According to HSE06, CoPt4Ni in P4/mmm (remark: doubtful: the run may have ended in a false, metastable or unconverged electronic or spin state) has a lowest optical phonon frequency at Γ (imaginary shown as negative) of -141.6 cm⁻¹.
At the MACE-MPA-0 (machine-learned potential) level, CoHgC4N4Se3S in P1 (cell parameters taken from CdHgC4N4Se3S) (remark: without LO-TO splitting) shows a top zone-centre optical mode of 2140 cm⁻¹.